Simulation summary

Formula  Space group  Case  Method  Remark  Work function [eV]  observed
Ag3CuIn  Pnma  (100)-oriented surface, 3.5 Å film  HSE  doubtful  4.05  -
Ca2LaAu2  P4/mbm  (101)-oriented surface, 7.6 Å film  HISS  -  2.92  -
MoCo2Pt  -  (100)-oriented film, about 7 Å thick, with Ir for the outermost Co  TM  -  5.16  -
HfTaC2  P4/nmm  (100)-oriented surface, 4.8 Å film  r²SCAN  -  3.74  -
Nb3MoAl2C2  P3m1  (11-20)-oriented surface, 6.1 Å film  HSE  -  3.49  -
LaNi2GeSb  P4/nmm  (110) surface, 8.6 Å film  TM  -  4.01  -
ZrRhAs  Pnma  (010)-oriented surface, 5.9 Å film  r²SCAN  -  4.17  -
In3Se4  -  V_Se^× (6-fold site) in a sheet, 28-atom cell  rev-vdW-DF2  doubtful  5.20  -
CaCo2BP  I4mm  (100)-oriented surface, 7.2 Å film  r²SCAN  -  4.14  -
hcp Co  P6_3/mmc  (0001)-oriented surface, 9.9 Å film  DFT-LDA  -  5.40  work function 5.2 eV (single crystal, (0001) face, angle-resolved photoemission)
Zr5CN4  Immm  (010) surface, 9.1 Å film  GGA-PBEsol  -  2.40  -
MoCr4  I4/m  (100)-oriented surface, 12.9 Å film  HSE  -  4.35  -
CoPt2Ni  I4/mmm  (100)-oriented surface, 9.4 Å film  r²SCAN+rVV10  -  5.16  -
Mg4Bi2N  I4/mmm  (100)-oriented surface, 10.9 Å film  r²SCAN  -  4.20  -
V4WRu  -  (110)-oriented film, about 8 Å thick, with Rh for the outermost Ru  DFT-LDA  doubtful  4.54  -
purple plague (AuAl2)  Fm-3m  (311)-oriented surface, 12.7 Å film  GGA-PBEsol  -  4.65  -